Calculated properties

amorphous SiO_x (x = 1.5) in a supercell of composition Si₄₄O₆₆, one He atom, at one cell's bottleneck, in a ring of 10 Si and 9 O atoms, centred 2.55 Å from the nearest atom of the undisturbed glass, closest contact He to O 2.58 Å; r2SCAN on r2SCAN+rVV10 geometries (remark: not checked against measurements; the glass is a bond-switching model); gas permeation barrier, taken as the maximum insertion energy along the easiest path through the glass with respect to the free gas: 0.07 eV; activation energy for diffusion, from the most stable site to the top of the easiest path through the glass: 0.07 eV
amorphous GeS2, one Kr atom, at one cell's bottleneck, centred 2.36 Å from the nearest atom of the undisturbed glass, closest contact Kr to S 3.19 Å; rev-vdW-DF2 on r2SCAN+rVV10 geometries (remark: not checked against measurements; a learned potential made the glass; what the saddle joins is unconfirmed; the barrier is only a lower bound for its path); gas permeation barrier, taken as the maximum insertion energy along the easiest path through the glass with respect to the free gas: 0.75 eV; activation energy for diffusion, from the most stable site to the top of the easiest path through the glass: 0.93 eV
non-crystalline TiSi₂O₆, one CH4 molecule; rev-vdW-DF2 on r2SCAN+rVV10 geometries (remark: not checked against measurements; a learned potential made the glass; in some cells a lower path may be missing); permeation energy barrier ΔE_perm (top of the easiest pathway through the glass, with the free gas as zero), median value for 5 cells: 1.91 eV
non-crystalline As₂Se₃, one CO molecule, at the migration bottleneck of one glass model, centred 2.17 Å from the nearest atom before gas insertion, tightest contact 3.07 Å from guest C to host Se; r2SCAN on r2SCAN+rVV10 geometries (remark: not checked against measurements; a learned potential made the glass); gas permeation barrier, taken as the maximum insertion energy along the easiest path through the glass with respect to the free gas: 0.79 eV; activation energy for diffusion, from the most stable site to the top of the easiest path through the glass: 0.78 eV
non-crystalline SnO₂, one He atom, at one cell's bottleneck, in a ring of 4 Sn and 4 O atoms, centred 1.54 Å from the nearest atom of the undisturbed glass, closest contact He to O 1.95 Å; PBE0-D3(BJ) on r2SCAN+rVV10 geometries (remark: not checked against measurements; a learned potential made the glass; bonds of the glass change); gas permeation barrier, taken as the maximum insertion energy along the easiest path through the glass with respect to the free gas: 1.43 eV; activation energy for diffusion, from the most stable site to the top of the easiest path through the glass: 1.18 eV
amorphous Nb2O5, one Kr atom, at one cell's bottleneck, centred 1.54 Å from the nearest atom of the undisturbed glass, closest contact Kr to O 2.62 Å; r2SCAN+rVV10 (remark: not checked against measurements; a learned potential made the glass; bonds of the glass change; the gas only turns or shifts at the saddle); gas permeation barrier, taken as the maximum insertion energy along the easiest path through the glass with respect to the free gas: 2.76 eV; activation energy for diffusion, from the most stable site to the top of the easiest path through the glass: 2.87 eV; zero-point energy correction to the permeation barrier: 0.02 eV